Calculated properties

Compound & Space group & Case & Theory & Distance from B to P (the nearest P) [Å] & Stretching force constant between B and P (the nearest P) [eV/Å²] & Distance from B to In (the nearest In) [Å] & Stretching force constant between B and In (the nearest In) [eV/Å²] & Distance from B to In (the 2nd to 4th nearest In) [Å] & Stretching force constant between B and In (the 2nd to 4th nearest In) [eV/Å²] \\
\hline
zinc-blende InP & F-43m & interstitial B, charge +1 & HSE06 hybrid DFT & 1.73 & 30.2 & 2.25 & 10.1 & 3.05 & 0.3 \\